Computed values

MoGe5N8 (#51), short dopant–dopant distance by DFT (r2SCAN) -> shortest Mo–Mo distance 2.875 Å
Ta7MoSi4 (#74), distant dopant pair by DFT (r2SCAN) -> shortest Mo–Mo distance 4.536 Å
Ta2Nb5MoAsP7 (#8), intermediate defect pair by DFT (r2SCAN) -> shortest Mo–Mo distance 4.769 Å
W9Mo2Si16 (#1), distant dopant pair by DFT (r2SCAN) -> shortest Mo–Mo distance 3.340 Å